Simulation summary

With MS2, we obtain for AlB$_2$N$_3$ in Cm ((001) in-plane biaxial strain of -2.4%) an effective mass of electrons of 0.88 m_e. Calculations on Na$_2$H$_8$AsPO$_{10}$ in Pm (P = 9 GPa) with LAK (remark: doubtful: the cell isn't fully relaxed) yield an effective mass of electrons of 0.62 m_e. Calculations on orthorhombic MgSiN2 in Pna21 (-1% biaxial strain in the (010) plane) with RPBE yield an effective mass of electrons of 0.36 m_e. With DFT (LDA), we obtain for BaCaHf$_2$O$_6$ in P4mm (P4mm ordering, 67% unlike pairs) an effective mass of electrons of 0.53 m_e. Calculations on HfSi$_3$O$_8$ in P3 (P = 1.5 GPa) with DFT-r2SCAN yield an effective mass of electrons of 0.61 m_e. With DFT (LDA), we obtain for Ag$_3$LiS$_2$ in Ibam an effective mass of electrons of 0.29 m_e. With optB88-vdW, we obtain for tetragonal BiOI in P4/nmm an effective mass of electrons of 0.25 m_e. With r2SCAN+rVV10, we obtain for WMoS$_4$ in P$\bar{6}$m2 ((0001) in-plane biaxial strain of +0.5%) an effective mass of electrons of 0.64 m_e. Calculations on HfGeO4 in P-4m2 (at 16 GPa) with DFT (LDA) yield an effective mass of electrons of 0.26 m_e. Calculations on Mg$_2$SnSiO$_6$ in R3 ((0001) in-plane biaxial strain of +3%) with PBEsol+D3(BJ) yield an effective mass of electrons of 0.36 m_e. With DFT-r2SCAN, we obtain for InAlO$_3$ in R32 an effective mass of electrons of 0.29 m_e. With r2SCAN+D3(BJ), we obtain for LiBiO2 in P-6m2 (remark: doubtful) an effective mass of electrons of 1.86 m_e. Calculations on BaSrHfTiO$_6$ in P4/nmm ((001) in-plane biaxial strain of -0.75%) with DFT-PBE (remark: doubtful) yield an effective mass of electrons of 0.69 m_e. Calculations on Sn$_3$HfO$_8$ in Pmmm with BLYP yield an effective mass of electrons of 0.25 m_e. With DFT-PBE, we obtain for LaSc$_2$S$_4$Br in P4/mmm (+1.5% [001]/[100] shear strain) an effective mass of electrons of 0.73 m_e. Calculations on spinel MgRh$_2$O$_4$ ((111) in-plane biaxial strain of -1%) with DFT-PBEsol yield an effective mass of electrons of 0.64 m_e. Calculations on anduoite (RuAs$_2$) ((001) in-plane biaxial strain of +1%) with DFT-r2SCAN yield an effective mass of electrons of 0.74 m_e. Calculations on GaB$_2$N$_3$ in Cmcm (lattice fixed to that of AlB$_2$N$_3$) with rev-vdW-DF2 yield an effective mass of electrons of 0.50 m_e. Calculations on KNaNb$_2$O$_6$ in R3m with DFT-r2SCAN yield an effective mass of electrons of 0.95 m_e. Calculations on B4N3P in R-3m (+1.5% shear strain between [1-100] and [11-20]) with GFN1-xTB (tight binding) yield an effective mass of electrons of 1.03 m_e. With DFT (LDA), we obtain for LaLuO$_3$ in P3m1 (lattice fixed to that of LaScO$_3$) (remark: doubtful) an effective mass of electrons of 1.21 m_e. With DFT-PBE, we obtain for Ga$_2$Al$_3$P$_3$As$_2$ in R3m an effective mass of electrons of 0.12 m_e. With DFT-r2SCAN, we obtain for Ge$_3$SiO$_8$ in P2 an effective mass of electrons of 0.29 m_e. Calculations on SnSiO$_4$ in P2$_1$/c with DFT-PBE yield an effective mass of electrons of 0.24 m_e.